First-principles data

H at the asymmetric 52.2° grain boundary (3 -4 0)/(2 -11 10) (Σ75) in fcc Cu, lowest arrangement found, 2.09 solute atoms per nm²; PBEsol + Landauer transport (remark: the same calculation in r2SCAN missed its lab check on pure metals' clean boundaries; the solute changed the boundary's structure; may depend on the cell's size; may not be converged); ΔRA relative to the clean boundary: 0.021 fΩ m²; specific resistance: 0.216 fΩ m²; mean electron reflectance: 20.1 %; Landauer–Büttiker conductance per unit area: 0.9334 ×10¹⁵ S/m²